DFT results

Q: What does r2SCAN meta-GGA give for orthorhombic BeNi4SrSi3 in Cmcm?
A: The formation energy is -0.5 eV per atom.